Simulation summary

* Co in Im-3m, No. 229: WC (remark: doubtful: it includes the strain energy of another functional's geometry) energy relative to hcp 111.4 meV/atom
* Be in P4_2/mnm, No. 136: r2SCAN (remark: doubtful: it includes the strain energy of another functional's geometry) energy relative to hcp 57.05 meV/atom
* hcp Cu, P-3m1 symmetry prior to optimization: PBEsol (remark: doubtful: it includes the strain energy of another functional's geometry) energy relative to hcp 0.040 meV/atom
* Ti in P6/mmm, No. 191: LDA (remark: doubtful: it includes the strain energy of another functional's geometry) energy relative to hcp -23.23 meV/atom
* Cd in R-3m, No. 166: r2SCAN+D3(BJ) (remark: doubtful: it includes the strain energy of another functional's geometry) energy relative to hcp 26.21 meV/atom